Within DFT (PBEsol), Cs$_4$TeHI (space group I4mm) is found to have a computed lowest direct bandgap of 2.114 eV.
Within DFT (PBEsol), a (100)-oriented La$_3$GeN surface (space group P4/mbm) (10.5 Å film) is found to have a density of electronic states g(E) within roughly 0.2 eV on either side of the Fermi level of 0.802 states/eV per atom.
a (001)-oriented Zr$_2$HfCN$_2$ surface (space group I4/mmm) (13.8 Å film) was studied in DFT-LDA, where its computed electronic band gap equals 0.00 eV.
Within r²SCAN+SOC, a (10$\bar{1}$0)-oriented Sn$_2$Al$_3$RhLa$_3$ surface (space group P$\bar{6}$2m) (12.9 Å film) is found to have a density of electronic states g(E) within roughly 0.2 eV on either side of the Fermi level of 0.543 states/eV per atom.
A substitutional lead impurity at the gallium site (Pb$_\text{Ga}$) in GaInSSe (space group C2/m) (1 in 6) was studied in r²SCAN+rVV10, where its substitution energy equals 0.89 eV.
Within DFT (r2SCAN), a (001)-oriented PtGeTe surface (space group P2$_1$3) (15.6 Å film) is found to have a surface energy per unit area of 0.84 J/m^2.
a (10$\bar{1}$0)-oriented ordered Si$_{0.5}$Sn$_{0.5}$ surface (space group P$\bar{3}$m1) (14.7 Å film, hydrogen-capped) was studied in mTASK, where its VBM depth below vacuum equals 4.57 eV.
Within DFT (r2SCAN), tetragonal Ni$_2$BaP$_4$ is found to have a mean atomic volume of 17.5 Å³/atom.
Cd$_3$TeSe$_2$ (space group C2) was studied in DFT-LDA, where its density of electronic states g(E) within roughly 0.4 eV on either side of the Fermi level equals 0.079 states/eV per atom.
A neutral niobium vacancy defect (Vac$_\text{Nb}$) in NiPtNb$_2$ (space group I4/mmm) (36-atom cell, from the pure elements) was studied in PET-OMat-S (machine-learned potential), where its E$_{form}$ equals 2.00 eV.
A substitutional nickel impurity at the zinc site (Ni$_\text{Zn}$) (site 2 of 2) in 4H-ZnS (1 in 16) was studied in hybrid DFT (HSE06), where its total spin moment per cell equals 2 μB and its maximum local spin moment equals 1.421 μB.
Within MACE-MPA-0 (machine-learned potential), Zn substituting for Al in La2PtAl3 (space group R-3m) (1 in 12) is found to have a substitution energy of 0.36 eV.